{"formula": "ferroelectric o-phase (Pca21) HfO2 (001) layer between two grounded N-terminated VN (111) contacts", "case": "8-cation-layer single-domain film, rock-salt VN electrodes strained to match it, atomically abrupt interfaces, polarization relative to the cubic fluorite phase, layers counted from the interface at the tail of the polarization vector", "xc": "r²SCAN+rVV10", "remark": "not checked against measurements; an electrode reconstructed", "out-of-plane polar cation–anion displacement in cation layer 2 [Å]": 0.36, "out-of-plane polar cation–anion displacement in cation layer 3 [Å]": 0.38, "out-of-plane polar cation–anion displacement in cation layer 4 [Å]": 0.37, "out-of-plane polar cation–anion displacement in cation layer 5 [Å]": 0.38, "out-of-plane polar cation–anion displacement in cation layer 6 [Å]": 0.39, "out-of-plane polar cation–anion displacement in cation layer 7 [Å]": 0.40}
{"formula": "shorted metal-ferroelectric-metal structure of Pca2_1 Hf0.5Zr0.5O2(001) with W(110) as top and bottom electrodes", "case": "8 cation planes thick, ordered alloy, bcc W strained to fit the film, abrupt single-domain model, polarization counted from cubic fluorite, with 1/6 O removed for each outermost cation at its top interface, polarized toward the top interface, planes counted from the interface that the polarization points away from", "xc": "r²SCAN+rVV10", "remark": "not checked against measurements", "out-of-plane polar cation–anion displacement in cation layer 2 [Å]": 0.29, "out-of-plane polar cation–anion displacement in cation layer 3 [Å]": 0.30, "out-of-plane polar cation–anion displacement in cation layer 4 [Å]": 0.30, "out-of-plane polar cation–anion displacement in cation layer 5 [Å]": 0.31, "out-of-plane polar cation–anion displacement in cation layer 6 [Å]": 0.31, "out-of-plane polar cation–anion displacement in cation layer 7 [Å]": 0.31}